* Ba2Fe2O5 (P21): r2SCAN+U rigidity modulus 47 GPa, Young's modulus E 119 GPa
* Zr3C2Te (P-3m1): r2SCAN rigidity modulus 98 GPa, Young's modulus E 245 GPa
* Cs3Pd6In2Sn4 (P-3m1): r2SCAN+rVV10 rigidity modulus 7 GPa, Young's modulus E 17 GPa
* TiMo6S8 (P1): r2SCAN rigidity modulus 44 GPa, Young's modulus E 115 GPa